Calculated properties

crystal; space group; case; theory; remark; result; measured
wurtzite-type GaN with scandium substituted on 33.3% of the cation sites; -; stress-free, one quasi-random Ga32Sc16N48 cell, uniform polarization reversal through the layered hexagonal structure; DFT-PBEsol; "the same calculation in r2SCAN+rVV10 missed its lab check; real films switch at far lower fields"; "Ec,int from the path's maximum slope, forward direction 17.7 MV/cm; backward-switching intrinsic Ec, from the steepest gradient of the energy–polarization path 17.6 MV/cm"; -
fourth transition state in the aqueous cleavage of the Si-O bond of Si(OSiH3)F2-OSiH3 (a cluster model of SiO2) by water; -; "3 further explicit waters, in pure water, associative path; at this point: Si-O breaks"; ωB97M-V/SMD//B3LYP-D4; -; "Si-O WBO (bond to leaving group) 0.22; q_IAO(central Si) 2.00 e; IAO charge q(O) of the leaving atom -0.86 e"; -
hexagonal Ru; P6_3/mmc; Cu substituting for Ru at the unstable stacking fault for 1/3[-12-10] slip on (10-10); PBEsol on r²SCAN geometries; "not checked against measurements; the reference site may not be converged"; "segregation energy at the site closest to the fault plane (negative = bound) -0.258 eV; ΔE_seg (most favorable site near the fault, negative = segregation favored) -0.386 eV"; -
isolated S⁰–Mn⁰ atom pair; -; lowest electronic state found, head-on collision, by centre-of-mass energy; scalar-relativistic LDA; not checked against measurements; "minimum internuclear distance at a collision energy of 1 eV 1.508 Å; minimum internuclear distance at a collision energy of 3 eV 1.455 Å; minimum internuclear distance at a collision energy of 10 eV 1.325 Å; minimum internuclear distance at a collision energy of 30 eV 1.134 Å; minimum internuclear distance at a collision energy of 100 eV 0.888 Å; minimum internuclear distance at a collision energy of 300 eV 0.687 Å"; -
SiCl3CH3 adsorbed on Si-terminated TiSi(210) (axes b < c < a); -; -; detailed balance with unit sticking on optB88-vdW//rev-vdW-DF2; the same calculation in rev-vdW-DF2 missed its lab check on binding energies; "log10(kd/s⁻¹) for desorption at 200 °C 9.2; log10(kd/s⁻¹) for desorption at 300 °C 10.4; log10(kd/s⁻¹) for desorption at 400 °C 11.1"; -
non-crystalline In-Zn oxide of metal composition In:Zn = 1:2; -; "In atom (bonded to 4 O; 3.23 Å from the defect) at interstitial H (charge +1; as a hydroxyl; nearest metals Zn at 2.4 Å, Zn at 2.6 Å, Zn at 2.6 Å, In at 2.7 Å and In at 2.8 Å)"; DFT (r2SCAN); "not checked against measurements; a learned potential made the glass; without the cell's charged background, about 0.2 eV higher per unit of positive charge; with the core hole its sign may differ"; "initial-state ΔBE(In 1s) vs. the In mean in the defect-free film 0.35 eV; In 1s binding energy shift in the initial-state approximation, relative to the same atom without the defect 0.16 eV"; -
aqueous [Ge(OH)6]²⁻; -; octahedral, singlet; B3LYP-D4/C-PCM with no outer waters; -; highest harmonic frequency 3807 1/cm; -
a-InGaZnO (In:Ga:Zn = 3:1:2); -; "Ga atom (bonded to 4 O; 3.88 Å from the defect) at an O vacancy (charge +2; the missing O was bonded to 3 In and 1 Ga; nearest metals Ga at 2.2 Å, In at 2.3 Å, In at 2.4 Å, In at 2.5 Å and Zn at 3.2 Å)"; HSE06 on r²SCAN geometries; "such values missed their lab check; a learned potential made the glass"; ⁷¹Ga C_Q 23.3 MHz; -
cubic NTi (223) surface; Fm-3m; unreconstructed, vicinal to N-ended (111), lowest-energy edge termination in PBEsol at midway chemical potentials, whose least coordinated atom is N with 3 neighbours, with 0.33 fewer N atoms per period than the crystal and its terraces would have; r²SCAN+rVV10 on rescaled PBEsol geometries; not checked against measurements; workfunction 6.07 eV; NTi (Fm-3m): work function 4.7 eV
fluorinated α-Al2O3(0001), with 10.2 F per nm²; -; reaction Al(Me2amd)* + F* + H(Me2amd)(g) → Al(Me2amd)2* + HF(g) (Me2amd = N,N'-dimethylacetamidinate) at a top Al atom (originally bonded to 3 F and 3 O), in a rebuilt form of the surface, 1.37 nm² cell; HSE06-D3(BJ)//r²SCAN+rVV10; "not checked against measurements; the starting site has a lower form; the surface has many rebuilt forms, and lower ones may exist"; energy of reaction for ligand uptake -0.39 eV; -
isolated Ru_ad on Ir(111) with a 1/4 ML S adlayer; -; -; r²SCAN+rVV10; "functionals disagree on its spin; the added element's arrangement is assumed"; "shortest interatomic distance to S at the equilibrium adsorption site (lowest in energy) 2.33 Å; zad − z_top(clean) at the lowest-energy site 0.33 Å; Bader charge q in the most favorable site 0.46 e; magnitude of the Hirshfeld atomic spin population N↑ − N↓ of the adatom at the minimum-energy site 1.51 μ_B"; -
diamond-cubic Ge; -; lattice vacancy, net spin 0 μB at charge 0 and 1 μB at charge -1; DD-r²SCAN; "the spin is unsure; the carrier changes its orbital on the way; depends on the cell's size; such barriers missed their lab check, and real ones can be far lower"; "Marcus electron-capture barrier, q = 0 2.16 eV; Eb (Marcus), hole capture, q = -1 0.32 eV"; -
β-Si3N4(0001) with 6.0 Si-H and 6.0 NH per nm²; -; band of the Si-H stretch of SiH bonded to three N (9 modes per cell), 1.5 nm² cell; DFT-PBEsol; "not checked against measurements; rough, from few k-points"; per-cell infrared absorption intensity summed over x and y in the surface plane 1300 km/mol; -
GaN in the NaCl (B1) structure containing 4.17% lithium and 8.33% zirconium on the metal sites; -; stress-free, one quasi-random Ga42Zr4Li2N48 cell; HSE06 on r²SCAN+rVV10 geometries; this method missed its lab check; calculated bandgap energy (counting any defect levels) 2.34 eV; -
amorphous HfO2 with 6.7 OH per nm²; -; bis(cyclopentadienyl)dimethylhafnium adsorbed, 1.19 nm² cell; r²SCAN+rVV10; "not checked against measurements; one patch of a glass that a learned potential made"; molecular ΔE_ads (negative for binding) -1.22 eV; -
thermal IrSi ALD on IrSi(011) (Si termination, b < a < c) with Ir(CH2CHCH2)(CO)3 as the precursor and Si2Cl6 followed by H2 as co-reactants; -; doses: 10 Pa for 2 s then 100 Pa for 10 s then 100 Pa for 10 s, with 5 s purges; a mean-field microkinetic model on RPBE//rev-vdW-DF2 (worse than guessing on published processes); "this model missed its lab check; growth from the precursor alone may be false; the model has no sink for the precursor's carbon, so any that stays limits growth; self-limited growth, off the film's composition, with solid C favoured; not yet steady"; "net GPC (Ir, 200 °C) 0.66 atoms/nm²; net GPC (Si, 200 °C) 0.00 atoms/nm²"; -